r2SCAN+rVV10 predicts that non-polar orthorhombic (Pbcn) HfO2 with Se on 6.25% of the anion sites (stress-free, Hf32O60Se4 cell) (remark: not checked against measurements) has an energy relative to the polar Pca21 phase of -8.5 meV per formula unit. r2SCAN+rVV10 predicts that tetragonal (P42/nmc) HfO2 with Zr on 50% of the cation sites, the dopants occupying adjacent cation planes in turn, normal to the c axis of the polar phase (stress-free, Hf16Zr16O64 cell) (remark: this method missed its lab check) has an energy relative to the polar Pca21 phase of 53.9 meV per formula unit. r²SCAN predicts that Cd-doped antipolar orthorhombic Pbca Hf0.5Zr0.5O2 with 3.12% Cd on the cation sites and 1.56% charge-compensating O vacancies on the O sites (stress-free, one quasi-random Zr16Hf15CdO63 cell) (remark: not checked against measurements) has an energy relative to the polar Pca21 phase of -11.6 meV per formula unit. LDA gives Hf0.5Zr0.5O2:Gd,F (antipolar Pbca, Gd = 3.12% of cations, F = 1.56% of anions) (stress-free, one quasi-random Zr16Hf15GdO63F cell) (remark: not checked against measurements) an energy relative to the polar Pca21 phase of -14.1 meV per formula unit. PBEsol predicts that P21/c monoclinic ZrO2 with 3.12% Gd and 3.12% Ga cation-site substitution and 1.56% compensating O-site vacancies (stress-free, one quasi-random Zr30GdGaO63 cell) (remark: not checked against measurements) has an energy relative to the polar Pca21 phase of -44.3 meV per formula unit. PBEsol predicts that tetragonal (P42/nmc) ZrO2 co-doped with Al on 12.5% and Si on 6.25% of the cation sites, with compensating vacancies on 3.12% of the O sites (stress-free, one quasi-random Zr26Al4Si2O62 cell) (remark: the same calculation in r2SCAN+rVV10 missed its lab check; the polar phase is strongly distorted) has an energy relative to the polar Pca21 phase of -118.3 meV per formula unit. r²SCAN gives Sr-doped monoclinic ZrO2 (P21/c) with Sr on 9.38% of cation sites and charge-compensating vacancies on 4.69% of O sites (stress-free, one quasi-random Zr29Sr3O61 cell) (remark: not checked against measurements) an energy relative to the polar Pca21 phase of -23.3 meV per formula unit. HSE06 on r2SCAN+rVV10 geometries gives tetragonal (P42/nmc) Hf0.5Zr0.5O2 with Ge on 6.25% of the cation sites and uncompensated vacancies on 1.56% of the O sites (stress-free, one quasi-random Hf15Zr15Ge2O63 cell) (remark: the same calculation in r2SCAN+rVV10 missed its lab check; the tetragonal cell is distorted, and is tetragonal only on average) an energy relative to the polar Pca21 phase of 2.6 meV per formula unit. r²SCAN gives antipolar orthorhombic (Pbca) ZrO2 with La on 3.12% of the cation sites, Y on 3.12% of the cation sites and compensating vacancies on 1.56% of the O sites (stress-free, one quasi-random Zr30LaYO63 cell) (remark: not checked against measurements) an energy relative to the polar Pca21 phase of -8.7 meV per formula unit. r2SCAN+rVV10 predicts that In,Ta:Hf0.5Zr0.5O2, orthorhombic Pbcn, 3.12% In + 3.12% Ta on cation sites (stress-free, one quasi-random Hf15Zr15InTaO64 cell) (remark: not checked against measurements) has an energy relative to the polar Pca21 phase of 75.2 meV per formula unit. LDA predicts that monoclinic (P21/c) HfO2 with C on 6.25% of the cation sites (stress-free, one quasi-random Hf30C2O64 cell) (remark: not checked against measurements) has an energy relative to the polar Pca21 phase of -50.9 meV per formula unit. r²SCAN gives (Al, Ta) co-doped monoclinic HfO2 (P21/c) with 3.12% Al and 3.12% Ta on the cation sites (stress-free, one quasi-random Hf30AlTaO64 cell) (remark: not checked against measurements) an energy relative to the polar Pca21 phase of -64.5 meV per formula unit. HSE06 on r2SCAN+rVV10 geometries gives tetragonal (P42/nmc) HfO2 with Pb on 3.12% of the cation sites and compensating vacancies on 1.56% of the O sites (stress-free, one quasi-random Hf31PbO63 cell) (remark: the same calculation in r2SCAN+rVV10 missed its lab check; the tetragonal cell is distorted, and is tetragonal only on average) an energy relative to the polar Pca21 phase of 54.2 meV per formula unit. PBEsol predicts that monoclinic (P21/c) Hf0.5Zr0.5O2 with La on 6.25% of the cation sites, Sc on 6.25% of the cation sites and compensating vacancies on 3.12% of the O sites (stress-free, one quasi-random Hf14Zr14La2Sc2O62 cell) (remark: not checked against measurements; the polar phase is strongly distorted) has an energy relative to the polar Pca21 phase of -28.4 meV per formula unit. PBEsol gives co-substituted orthorhombic HfO2 (space group Pbcn, No. 60) with 3.12% Nb occupancy of the cation sites and 1.56% N occupancy of the anion sites (stress-free, one quasi-random Hf31NbO63N cell) (remark: not checked against measurements) an energy relative to the polar Pca21 phase of 58.5 meV per formula unit. PBEsol predicts that the tetragonal (P42/nmc) phase of HfO2 doped with Sr on 3.12% of cation sites, with 1.56% of the O sites vacant for charge compensation (stress-free, one quasi-random Hf31SrO63 cell) (remark: the same calculation in r2SCAN+rVV10 missed its lab check; the tetragonal cell is distorted, and is tetragonal only on average) has an energy relative to the polar Pca21 phase of 39.4 meV per formula unit. LDA gives (La, Nb) co-doped monoclinic ZrO2 (P21/c) with 12.5% La and 12.5% Nb on the cation sites (stress-free, one quasi-random Zr24La4Nb4O64 cell) (remark: not checked against measurements; the polar phase is strongly distorted) an energy relative to the polar Pca21 phase of 8.7 meV per formula unit. LDA gives tetragonal (P42/nmc) HfO2 co-doped with La on 6.25% and Gd on 6.25% of the cation sites, with compensating vacancies on 3.12% of the O sites (stress-free, one quasi-random Hf28La2Gd2O62 cell) (remark: the same calculation in r2SCAN+rVV10 missed its lab check; the tetragonal cell is distorted, and is tetragonal only on average) an energy relative to the polar Pca21 phase of -25.7 meV per formula unit. r2SCAN+rVV10 gives monoclinic (P21/c) Hf0.5Zr0.5O2 with Ga on 18.8% of the cation sites and compensating vacancies on 4.69% of the O sites (stress-free, one quasi-random Hf13Zr13Ga6O61 cell) (remark: not checked against measurements) an energy relative to the polar Pca21 phase of -64.1 meV per formula unit. LDA predicts that Hf0.5Zr0.5O2 + 12.5 at.% Gd + 12.5 at.% Nb (cation basis), orthorhombic Pbca, antipolar (stress-free, one quasi-random Hf12Zr12Gd4Nb4O64 cell) (remark: not checked against measurements) has an energy relative to the polar Pca21 phase of -11.9 meV per formula unit. HSE06 on r2SCAN+rVV10 geometries gives La,Ta:HfO2, orthorhombic Pbcn, 12.5% La + 12.5% Ta on cation sites (stress-free, one quasi-random Hf24La4Ta4O64 cell) (remark: not checked against measurements; the polar phase is strongly distorted) an energy relative to the polar Pca21 phase of -25.2 meV per formula unit. HSE06 on r2SCAN+rVV10 geometries gives antipolar orthorhombic (Pbca) HfO2 with Y on 6.25% of the cation sites and compensating vacancies on 1.56% of the O sites, with the dopants filling adjacent cation planes in turn, normal to the polar phase's b axis (stress-free, Hf30Y2O63 cell) (remark: not checked against measurements) an energy relative to the polar Pca21 phase of -11.2 meV per formula unit. PBEsol predicts that ZrO2 in the monoclinic P21/c structure, Y content 6.25% of cation sites, oxygen-vacancy content 1.56% compensating and 1.56% uncompensated, per oxygen site (stress-free, one quasi-random Zr30Y2O62 cell) (remark: not checked against measurements) has an energy relative to the polar Pca21 phase of -38.2 meV per formula unit. HSE06 on r2SCAN+rVV10 geometries predicts that non-polar orthorhombic (Pbcn) HfO2 with La on 3.12% of the cation sites and Nb on 3.12% of the cation sites (stress-free, one quasi-random Hf30LaNbO64 cell) (remark: not checked against measurements) has an energy relative to the polar Pca21 phase of -11.9 meV per formula unit. PBEsol gives lanthanum-substituted tetragonal ZrO2 (P42/nmc) with a cation doping level of 12.5%, a compensating vacancy concentration of 3.12% of O sites and sequential dopant filling of adjacent cation layers parallel to (010) of the ferroelectric phase (stress-free, Zr28La4O62 cell) (remark: the same calculation in r2SCAN+rVV10 missed its lab check; the tetragonal cell is distorted, and is tetragonal only on average) an energy relative to the polar Pca21 phase of -34.9 meV per formula unit. PBEsol predicts that the tetragonal (P42/nmc) phase of Hf0.5Zr0.5O2 doped with Gd on 12.5% of cation sites, with 3.12% of the O sites vacant for charge compensation (stress-free, one quasi-random Hf14Zr14Gd4O62 cell) (remark: the same calculation in r2SCAN+rVV10 missed its lab check; the tetragonal cell is distorted, and is tetragonal only on average; nearer to cubic than to tetragonal) has an energy relative to the polar Pca21 phase of -24.4 meV per formula unit. r²SCAN predicts that Mg-doped monoclinic ZrO2 (P21/c) with Mg on 3.12% of cation sites and charge-compensating vacancies on 1.56% of O sites (stress-free, one quasi-random Zr31MgO63 cell) (remark: not checked against measurements) has an energy relative to the polar Pca21 phase of -49.4 meV per formula unit. HSE06 on r2SCAN+rVV10 geometries predicts that (Lu, Ta) co-doped monoclinic ZrO2 (P21/c) with 6.25% Lu and 6.25% Ta on the cation sites (stress-free, one quasi-random Zr28Lu2Ta2O64 cell) (remark: not checked against measurements) has an energy relative to the polar Pca21 phase of -58.1 meV per formula unit. HSE06 on r2SCAN+rVV10 geometries predicts that Ca/Mo co-doped tetragonal HfO2 (P42/nmc) with 6.25% Ca and 6.25% Mo on the cation sites (stress-free, one quasi-random Hf28Ca2Mo2O64 cell) (remark: the same calculation in r2SCAN+rVV10 missed its lab check; the tetragonal cell is distorted, and is tetragonal only on average) has an energy relative to the polar Pca21 phase of -5.7 meV per formula unit. LDA predicts that charge-compensated W-doped monoclinic HfO2 (P21/c) with W on 6.25% of the metal sites and metal vacancies on 3.12% of the metal sites (stress-free, one quasi-random Hf29W2O64 cell) (remark: not checked against measurements) has an energy relative to the polar Pca21 phase of -51.2 meV per formula unit. r²SCAN gives tetragonal (P42/nmc) HfO2 co-doped with La on 6.25% and Al on 6.25% of the cation sites, with compensating vacancies on 3.12% of the O sites (stress-free, one quasi-random Hf28La2Al2O62 cell) (remark: the same calculation in r2SCAN+rVV10 missed its lab check; the polar phase is strongly distorted; the tetragonal cell is distorted, and is tetragonal only on average) an energy relative to the polar Pca21 phase of -39.6 meV per formula unit. PBEsol gives the tetragonal (P42/nmc) phase of ZrO2 doped with Yb on 12.5% of cation sites, with 3.12% of the O sites vacant for charge compensation (stress-free, one quasi-random Zr28Yb4O62 cell) (remark: the same calculation in r2SCAN+rVV10 missed its lab check) an energy relative to the polar Pca21 phase of -35.6 meV per formula unit.